formula & symmetry & system & theory & result \\
\hline
Cu3Ti & Fm-3m & - & DFT-LDA & DOS within ~0.2 eV of E$_{F}$ 0.722 states/eV per atom; ⟨v$_{F}$⟩ 3.361 10⁵ m/s \\
TaWMoRu & F$\bar{4}$3m, no. 216 & - & AM05 & DOS within ~0.2 eV of E$_{F}$ 0.743 states/eV per atom; ⟨v$_{F}$⟩ 4.052 10⁵ m/s \\
AuPd2Sn & I-4m2 & on the lattice of AuAg2Sn & mBEEF & DOS within ~0.2 eV of E$_{F}$ 0.510 states/eV per atom; ⟨v$_{F}$⟩ 7.595 10⁵ m/s \\
Ca$_{3}$GaO & Pm$\bar{3}$m, no. 221 & (001)-plane biaxial strain: -1.6% & HSE06 hybrid DFT & DOS within ~0.2 eV of E$_{F}$ 0.495 states/eV per atom \\
MgHfPtZn & F$\bar{4}$3m, no. 216 & (001)-plane biaxial strain: +0.75% & DFT (PBEsol) & DOS within ~0.2 eV of E$_{F}$ 0.452 states/eV per atom; ⟨v$_{F}$⟩ 4.270 10⁵ m/s; strain-induced change in total energy 0.612 meV atom⁻¹; mean biaxial stress (tension positive) 0.807 GPa \\
Hf$_{3}$SSe$_{4}$Te & P3m1, no. 156 & - & vdW-DF3-opt1 & DOS within ~0.2 eV of E$_{F}$ 0.190 states/eV per atom \\
W$_{3}$P & Pm$\bar{3}$n, no. 223 & - & TM & DOS within ~0.2 eV of E$_{F}$ 0.554 states/eV per atom \\
GaAlNAs & P3m1 & at 9 GPa & HSE06 hybrid DFT & DOS within ~0.2 eV of E$_{F}$ 0.089 states/eV per atom \\
ZrNiP & P-6m2 & - & HISS & DOS within ~0.2 eV of E$_{F}$ 0.445 states/eV per atom; ⟨v$_{F}$⟩ 4.994 10⁵ m/s \\
Zr$_{2}$NbCo$_{2}$ & Immm, no. 71 & (001)-plane biaxial strain: +2.4% & DFT (PBEsol) & DOS within ~0.2 eV of E$_{F}$ 0.872 states/eV per atom; strain-induced change in total energy 16.06 meV atom⁻¹; mean biaxial stress (tension positive) 6.475 GPa \\
Ni$_{3}$Ge & P6$_{3}$/mmc, no. 194 & +2.4% [1$\bar{1}$00] uniaxial strain & r2SCAN meta-GGA & DOS within ~0.2 eV of E$_{F}$ 0.643 states/eV per atom; strain-induced change in total energy 4.475 meV atom⁻¹; uniaxial tensile stress (negative in compression) 5.364 GPa \\
Mo$_{3}$Al$_{2}$Si$_{4}$ & C2, no. 5 & - & HSE06 hybrid DFT & DOS within ~0.2 eV of E$_{F}$ 0.314 states/eV per atom \\
ScPdCu & Cmcm, no. 63 & - & DFT-LDA & DOS within ~0.2 eV of E$_{F}$ 0.711 states/eV per atom \\
ordered TiSSe$_{0.5}$Te$_{0.5}$ & P3m1, no. 156 & - & r2SCAN+rVV10+SOC & DOS within ~0.2 eV of E$_{F}$ 0.378 states/eV per atom \\
Ti$_{2}$VGe$_{6}$ & C222, no. 21 & - & AM05 & DOS within ~0.2 eV of E$_{F}$ 0.396 states/eV per atom \\
BaAuGe & P63/mmc & - & OFR2 & DOS within ~0.2 eV of E$_{F}$ 0.822 states/eV per atom \\
Ni$_{2}$InAuSn$_{2}$ & P$\bar{4}$m2, no. 115 & cell parameters taken from Cu$_{2}$InAuSn$_{2}$ & BEEF-vdW & DOS within ~0.2 eV of E$_{F}$ 0.613 states/eV per atom \\
Sr$_{5}$Ga & P4/mmm, no. 123 & - & AM05 & DOS within ~0.2 eV of E$_{F}$ 1.085 states/eV per atom \\
Ba$_{2}$Ag$_{3}$P & Pmm2, no. 25 & - & DFT-LDA & DOS within ~0.2 eV of E$_{F}$ 0.421 states/eV per atom \\
anti-CdCl2-type Y$_{2}$C & - & - & mBEEF & DOS within ~0.2 eV of E$_{F}$ 0.712 states/eV per atom; ⟨v$_{F}$⟩ 2.092 10⁵ m/s \\
Ru$_{3}$AgCu$_{2}$ & P4/mmm, no. 123 & - & r2SCAN meta-GGA & DOS within ~0.2 eV of E$_{F}$ 1.330 states/eV per atom; orientationally averaged unscreened plasma frequency 6.777 eV; in-plane Drude plasma frequency 7.858 eV; mean ρ$_{0}$ × λ over crystal directions 5.201 10⁻¹⁶ Ω m²; basal-plane ρλ 3.919 10⁻¹⁶ Ω m²; ρλ along the c-axis 15.05 10⁻¹⁶ Ω m² \\
VNiIrPt & Pmmm, no. 47 & - & HSE06 hybrid DFT & DOS within ~0.2 eV of E$_{F}$ 0.286 states/eV per atom; spin polarisation in the vicinity of the Fermi level 6.95 %; largest atomic spin magnetic moment 1.148 μB \\
TiTa$_{4}$Mo & C2/m, no. 12 & +1.5% [100] uniaxial strain & HSE06 hybrid DFT & DOS within ~0.2 eV of E$_{F}$ 0.925 states/eV per atom; strain-induced change in total energy 2.367 meV atom⁻¹; uniaxial tensile stress (negative in compression) 2.921 GPa \\
Ni$_{2}$PdSn & P6$_{3}$/mmc, no. 194 & - & DFT (PBEsol) & DOS within ~0.2 eV of E$_{F}$ 0.660 states/eV per atom; Voigt–Reuss–Hill shear modulus 36.54 GPa; Hill Young's modulus E$_{H}$ 102.3 GPa; stiffness matrix element C11 235.2 GPa; stiffness matrix element C12 189.9 GPa; stiffness matrix element C13 95.69 GPa \\